DFT results

We ran r2SCAN+U on PuBrCl2 (Cc) and found that its magnitude of the Pu spin magnetic moment with spin-orbit coupling is 4.56 μB and its net spin moment with SOC is 4.85 μB per formula unit.
When K2GaNpCl6 (R3) is calculated with r2SCAN+rVV10, the magnitude of the Np spin magnetic moment with spin-orbit coupling is 3.54 μB and the net spin moment with SOC is 3.88 μB per formula unit.
When ZnFeSn2O6 (P1, #1) is calculated with r2SCAN+U, the magnitude of the Fe spin magnetic moment with spin-orbit coupling is 3.41 μB.
When Mn2IrPt5 (Pbam, #55) is calculated with r2SCAN, the magnitude of the Mn spin magnetic moment with spin-orbit coupling is 3.96 μB and the net spin moment with SOC is 8.39 μB per formula unit.
We ran r2SCAN on VPd2Pt5 (Pbam) and found that its magnitude of the V spin magnetic moment with spin-orbit coupling is 1.19 μB and its net spin moment with SOC is 0.88 μB per formula unit.
We ran r2SCAN on Ti6PtZn (Pm-3) and found that its magnitude of the Ti spin magnetic moment with spin-orbit coupling is 0.35 μB.
We ran r2SCAN on La2Ni15Au2 (R-3m, #166) and found that its magnitude of the Ni spin magnetic moment with spin-orbit coupling is 0.55 μB and its net spin moment with SOC is 6.86 μB per formula unit.
When Co4PdPt4 (I4/mmm) is calculated with r2SCAN, the magnitude of the Co spin magnetic moment with spin-orbit coupling is 2.16 μB, the magnitude of the Pd spin magnetic moment with spin-orbit coupling is 0.22 μB, the magnitude of the Pt spin magnetic moment with spin-orbit coupling is 0.31 μB and the net spin moment with SOC is 9.56 μB per formula unit.
When NaIn2UBr6 (R3, #146) is calculated with r2SCAN+U, the magnitude of the U spin magnetic moment with spin-orbit coupling is 2.67 μB and the net spin moment with SOC is 2.90 μB per formula unit.
When K2SrPaSe4 (P2/m) is calculated with r2SCAN+rVV10, the magnitude of the Pa spin magnetic moment with spin-orbit coupling is 0.90 μB.
When Na3Mg2IrO6 (C2/m, #12) is calculated with r2SCAN, the magnitude of the Ir spin magnetic moment with spin-orbit coupling is 0.77 μB and the magnitude of the O spin magnetic moment with spin-orbit coupling is 0.10 μB.
We ran r2SCAN on SrAcOsO6 (P-31c, #163) and found that its magnitude of the Os spin magnetic moment with spin-orbit coupling is 0.42 μB and its net spin moment with SOC is 0.92 μB per formula unit.
We ran r2SCAN+U+rVV10 on CuFe2I6Br2 (P-1) and found that its magnitude of the Cu spin magnetic moment with spin-orbit coupling is 0.23 μB, its magnitude of the Fe spin magnetic moment with spin-orbit coupling is 3.71 μB and its magnitude of the Br spin magnetic moment with spin-orbit coupling is 0.15 μB.
When NiRhIr2 (C2/m, #12) is calculated with r2SCAN, the magnitude of the Ni spin magnetic moment with spin-orbit coupling is 0.80 μB, the magnitude of the Rh spin magnetic moment with spin-orbit coupling is 0.24 μB and the net spin moment with SOC is 1.25 μB per formula unit.
When TlGeVCl6 (P312) is calculated with r2SCAN+U+rVV10, the magnitude of the V spin magnetic moment with spin-orbit coupling is 1.79 μB and the net spin moment with SOC is 2.00 μB per formula unit.
When Rh2PdSn (I4/mmm, #139) is calculated with r2SCAN, the magnitude of the Rh spin magnetic moment with spin-orbit coupling is 0.19 μB, the magnitude of the Pd spin magnetic moment with spin-orbit coupling is 0.15 μB and the net spin moment with SOC is 0.50 μB per formula unit.